According to RPBE on rescaled r2SCAN geometries, a free-standing 0.49 nm diameter [2-1-10] nanowire of Pt2Al3 (P-3m1) (5 atoms per repeat, as Al3Pt2, 300 K, current along the wire) (remark: not checked against measurements; partly reconstructed from the ideal cut) has a ballistic conductance of 3.00 G₀, a ballistic conductance per cross-sectional area of 1.20 ×10¹⁵ S/m², a ratio to the bulk's ballistic conductance per area of 2.53 and a ratio to the bulk's conductivity (at the same constant relaxation time) of 2.71.